DFT results

hybrid DFT (HSE06) run on wurtzite-stannite Cu2ZnSiSe4, B substituting for Zn, 1 in 4 finished: theoretical largest eigenvalue gap in the neighborhood of the Fermi level = 0.992 eV, theoretical electronic gap between occupied and empty levels = 0.000 eV; vs measured: undoped Cu2ZnSiSe4 (wurtz-stannite, Pmn21): band gap 2.2 eV (indirect, E parallel to c, extrapolated to 0 K)
hybrid DFT (HSE06) run on In8Te3Se2S3 (space group Cm), neutral Te vacancy (site 1 of 3), 48-atom cell finished: near-Fermi-level density of states (DOS, window half-width ≈ 0.4 eV) = 0.251 states/eV per atom
DFT (r2SCAN) run on TiTaMo4 (space group Cmmm), neutral Ta on the Ti site, 36-atom cell finished: near-Fermi-level density of states (DOS, window half-width ≈ 0.4 eV) = 0.577 states/eV per atom
r2SCAN+SOC run on In2GaPSb2 (space group I-4m2), (100) face, 8.7 Å film (remark: doubtful: it includes the strain energy of another functional's geometry) finished: E_surf = 0.5 J/m^2
DFT-LDA run on CuAl4 (space group I4/mmm), (110) surface, 6.0 Å film (remark: doubtful) finished: near-Fermi-level density of states (DOS, window half-width ≈ 0.2 eV) = 0.448 states/eV per atom
DFT-LDA run on TiCrMnAl (space group F-43m), (110) face, 6.3 Å film finished: theoretical band-gap energy = 0.0 eV
MACE-MPA-0 (machine-learned potential) run on Mg3Au2In3Ge (space group Cm) finished: formation energy from the elements = -0.2 eV per atom
DFT (PBEsol) run on MnFeAs (space group F-43m) finished: θD from elastic constants = 431.7 K
DFT (r2SCAN) run on La2Pd6Al (space group R-3m), (0001) surface, 17.4 Å film finished: near-Fermi-level density of states (DOS, window half-width ≈ 0.2 eV) = 0.315 states/eV per atom
r2SCAN+SOC run on cubic perovskite BaNbO3 (space group Pm-3m), Na substituting for Nb, 1 in 8 (remark: doubtful) finished: substitution energy E_sub = 0.3 eV
PET-MAD-S 1.6 (machine-learned potential) run on Ge9C (space group Imm2) finished: lowest zone-center optical phonon frequency (negative if imaginary) = 70.93 cm^-1
hybrid DFT (HSE06) run on TaWGe2Si2 (space group P4/mmm), (110) face, 6.9 Å film finished: vacuum work function = 4.3 eV
HSE03 run on LaGe (space group P21/m) finished: theoretical band-gap energy = 0.0 eV; vs measured: LaGe (Pnma): band gap 0 eV (metallic, no gap)
vdW-DF-C09 run on Hg2Zn3S5 (space group Cm) finished: theoretical largest eigenvalue gap in the neighborhood of the Fermi level = 0.804 eV, theoretical electronic gap between occupied and empty levels = 0.804 eV
DFT (r2SCAN) run on Cs4TlCl5 (space group I4), (110) surface, 7.6 Å film finished: electron affinity = 0.7 eV
r2SCAN+D3(BJ) run on SnAsSe3 (space group P63mc), freestanding sheet, 2 layers finished: energy of cleavage = 0.4 J/m^2
vdW-DF3-opt2 run on Ti8N3O (space group C2/m), neutral Ti interstitial, 36-atom cell finished: near-Fermi-level density of states (DOS, window half-width ≈ 0.4 eV) = 0.716 states/eV per atom
DFT (r2SCAN) run on Sc5AsSe4 (space group Immm), (100) face, 3.8 Å film finished: near-Fermi-level density of states (DOS, window half-width ≈ 0.2 eV) = 0.880 states/eV per atom
DFT (r2SCAN) run on AgZn4 (space group C2/m), (001) face, 5.5 Å film finished: average distance from each atom to its closest neighbor = 2.524 Å, film thickness t from the outermost nuclear positions = 3.950 Å, minimum interatomic distance = 2.475 Å
HISS run on Fe4Rh5Zn (space group P4/mmm) finished: theoretical band-gap energy = 0.0 eV
hybrid DFT (HSE06) run on ordered TaW1.5Mo1.5 (space group Pmm2) finished: near-Fermi-level density of states (DOS, window half-width ≈ 0.4 eV) = 0.370 states/eV per atom
PET-MAD-S 1.6 (machine-learned potential) run on Cd3Hg3S5Se (space group P1), Al substituting for Hg (site 1 of 3), 1 in 9 finished: substitution energy E_sub = -2.4 eV
optB88-vdW run on CoNiCu2 (space group R-3m), (11-20) face, 4.9 Å film finished: magnetization M = 0.5 μB/atom
HSE12s run on Na6OTe2 (space group P-3m1), (10-10) face, 11.8 Å film finished: theoretical minimum direct band gap = 2.101 eV